First-principles data

* Y2Ir2O7 in No. 227, neutral vacancy on the oxygen sublattice (V_O): PBEsol net magnetic moment of the vacancy supercell relative to the pristine supercell 0.00 μB